First-principles data

| Crystal | Method | Remark | Result |
|---|---|---|---|
| gas-phase reaction HfI4 + H2S → HfI3(SH) + HI | PBE0-D3(BJ) | not checked against measurements | enthalpy change of the reaction at 298 K 50.0 kJ/mol; entropy of reaction, ΔS_rxn (T = 298 K, P = 1 bar) 25 J/(mol K) |
| the gas-phase ligand exchange Ta(CH3O)5 + AlH3 → TaH(CH3O)4 + AlH2(CH3O) | PW6B95-D3(BJ)//ωB97X-D3(BJ) | not checked against measurements | ΔH of reaction at 298 K -9.6 kJ/mol |
| gas-phase reaction NbH3Cp2 → NbHCp2 + H2 | optB88-vdW//PBE0-D3(BJ) | not checked against measurements | molar reaction enthalpy at 298 K 95.3 kJ/mol |
| gas-phase reaction Ba(NEt2)2 → BaH(NEt2) + EtN=CHMe | PBE0-D3(BJ) | not checked against measurements | enthalpy change of the reaction at 298 K 164.1 kJ/mol; entropy of reaction, ΔS_rxn (T = 298 K, P = 1 bar) 188 J/(mol K) |
| gas-phase reaction SiCl4 → SiCl3 + Cl | CCSD(T)//PBE0-D3(BJ) | - | molar reaction enthalpy at 298 K 452.2 kJ/mol |
| gas-phase reaction CH3CCCCH → CH2CCCCH + H | ωB97M(2)//PBE0-D3(BJ) | - | molar reaction enthalpy at 298 K 376.1 kJ/mol |
| ligand-exchange pathway from NbCl5 + AlH3 to NbHCl4 + AlH2Cl in the gas phase | ωB97M-V//ωB97X-D3(BJ) | not checked against measurements | ΔH of reaction at 298 K -69.5 kJ/mol; reaction free energy ΔG at 100 °C and 1 bar -80.1 kJ/mol; reaction free energy ΔG at 200 °C and 1 bar -83.1 kJ/mol; reaction free energy ΔG at 300 °C and 1 bar -86.2 kJ/mol; reaction free energy ΔG at 400 °C and 1 bar -89.2 kJ/mol |
| the gas-phase reaction SiH3F → SiHF + H2 | ωB97M(2)//PBE0-D3(BJ) | not checked against measurements | molar reaction enthalpy at 298 K 201.6 kJ/mol |
| the gas-phase reaction Li(OiPr) → Li(OH) + propene | r²SCAN-D4//PBE0-D3(BJ) | not checked against measurements | enthalpy change of the reaction at 298 K 69.7 kJ/mol |
| gas-phase reaction Al(N(CH3)2)(CH3)2 → Al(CH3) + N(CH3)3 | r²SCAN-D4//PBE0-D3(BJ) | not checked against measurements | molar reaction enthalpy at 298 K 278.9 kJ/mol |
| gas-phase reaction PH3 + H2O → PH2(OH) + H2 | PBE0-D3(BJ) | not checked against measurements | enthalpy change of the reaction at 298 K 37.0 kJ/mol; entropy of reaction, ΔS_rxn (T = 298 K, P = 1 bar) -17 J/(mol K) |
| gas-phase silylation SiH(N(CH3)2)3 + SiH4 → CH3N(CH3)Si(N(CH3)2)(SiH3)N(CH3)CH3 + H2 | PW6B95-D3(BJ)//ωB97X-D3(BJ) | not checked against measurements | ΔH of reaction at 298 K 15.9 kJ/mol |